formula, space group, system, functional, remark, surface energy per unit area [J/m^2]
Pt7Ga2Sn, I4/mmm, "(1 0 0)-oriented surface, 4.0 Å film", r2SCAN, -, 1.64
BaSr3Zn2, C2/m, "(110) surface, 12.8 Å film", r2SCAN, -, 0.53
Ti3GaC, P4/mbm, "(1 0 0)-oriented surface, 11.6 Å film", HISS, doubtful: it includes the strain energy of another functional's geometry, 2.46
Ti4WCo3, P4/mmm, "(1 1 0)-oriented surface, 10.7 Å film", r2SCAN, -, 2.23
BaAl2Si2, I4/mmm, "(1 0 1)-oriented surface, 4.0 Å film", r2SCAN, doubtful: it includes the strain energy of another functional's geometry, 0.90
Co3PdNi2, P3m1, "(11-20)-oriented surface, 3.8 Å film", HSE06, doubtful: it includes the strain energy of another functional's geometry, 1.37
Mg3Au2In, P4/mmm, "(110) surface, 9.4 Å film", HSE06, doubtful: it includes the strain energy of another functional's geometry, 0.76
Ca3TaN3, Cmcm, "(001) surface, 12.7 Å film", r2SCAN, -, 0.87
ZrTi2In5, I4/mmm, "(100) surface, 4.3 Å film", PBEsol, -, 1.34
Sc2RuAl3, P63/mmc, "(10-10) surface, 9.1 Å film", PBEsol, -, 1.54
RhAsS, P2_13, "(1 1 0)-oriented surface, 8.1 Å film", r²SCAN+D3(BJ)-ATM, -, 1.87
Zr3Au3Cu2, P-62m, "(10-10)-oriented surface, 17.8 Å film", SevenNet-l3i5 (machine-learned potential), -, 1.32
La2RhAl4Ge2, I4/mmm, "(100) surface, 8.5 Å film", PBEsol, -, 1.31
Sr2Pd4As3, I-4m2, "(100) surface, 8.5 Å film", r²SCAN+D3(BJ)-ATM, -, 1.26
SrY2Ni4Ga2, C2/m, "(0 1 0)-oriented surface, 8.1 Å film", r2SCAN, -, 1.40
MnFe3, P4/mmm, "(1 1 0)-oriented surface, 5.9 Å film", MACE-MPA-0 (machine-learned potential), -, 2.44
TiNb2Ru3, P-3m1, "(11-20)-oriented surface, 4.4 Å film", HSE06, doubtful: it includes the strain energy of another functional's geometry, 2.21
CaZnAs, C2/m, "(1 1 0)-oriented surface, 11.6 Å film", r²SCAN+SOC, doubtful: it includes the strain energy of another functional's geometry, 1.05
Cr2Rh3Zn, P4/mmm, "(1 0 1)-oriented surface, 11.3 Å film", vdW-DF-C09, doubtful: it includes the strain energy of another functional's geometry, 2.56
Sc3Au2Cu, P4/mmm, "(101) surface, 12.6 Å film", r²SCAN+SOC, doubtful: it includes the strain energy of another functional's geometry, 1.56
Hf2TaIr, P4/mmm, "(1 1 0)-oriented surface, 6.9 Å film", SCAN+rVV10, doubtful: it includes the strain energy of another functional's geometry, 2.37
BaAgZn2, R3m, "(11-20) surface, 9.0 Å film", HISS, doubtful: it includes the strain energy of another functional's geometry, 0.68
BeHgZn3Te5, Imm2, "(100) surface, 8.5 Å film", r2SCAN, -, 0.28
Sc2In3N5, R3m, "(11-20) surface, 3.5 Å film", LDA, doubtful: it includes the strain energy of another functional's geometry, 1.48
AuCu, Pm-3m, "(1 1 0)-oriented surface, 4.3 Å film", EAM (force field), -, 1.35
CsAuTe, Pmma, "(001) surface, 14.5 Å film", PBEsol, -, 0.09
NaCaP, F-43m, "(110) surface, 4.7 Å film", r2SCAN, -, 0.61
HgSbP, P3m1, "(11-20)-oriented surface, 9.6 Å film", optB86b-vdW, doubtful: it includes the strain energy of another functional's geometry, 0.47
V5Cr4Zn, P4/mmm, "(101) surface, 11.4 Å film", LDA, doubtful: it includes the strain energy of another functional's geometry, 3.30
WGe2, I4/mmm, "(101) surface, 15.3 Å film", r2SCAN, -, 1.51
CaAuAs, P-6m2, "(11-20) surface, 6.5 Å film", MACE-MPA-0 (machine-learned potential), -, 0.77
Ni4GeSi3, Pmn2_1, "(0 1 0)-oriented surface, 10.4 Å film", SevenNet-l3i5 (machine-learned potential), -, 1.95